transition-state theory on ωB97M-V//r2SCAN+rVV10 run on non-crystalline SiO2 with 4.1 surface OH groups per square nanometer, reaction [C5H13O2Si]* + Ru(dmbd)(CO)3 → [C5H13O2Si]Ru(dmbd)(CO)2* + CO (Ru(dmbd)(CO)3 = tricarbonyl(2,3-dimethylbutadiene)ruthenium) at a full inhibitor layer of trimethoxy(propyl)silane (bound by Si(nPr)(OMe)3 + H* → SiC5H13O2* + CH4O; 2.8 per nm²), less one molecule per cell,, cell footprint 1.45 nm², gas pressure set to 10 Pa (remark: not checked against measurements; an unconfirmed saddle; one patch of a glass that a learned potential made; the slab has a lower form; with estimated vibrations) finished: lg(r_net / s⁻¹) per site, competing pathways excluded, T = 150 °C = -17.0, lg(r_net / s⁻¹) per site, competing pathways excluded, T = 250 °C = -14.5, lg(r_net / s⁻¹) per site, competing pathways excluded, T = 350 °C = -12.7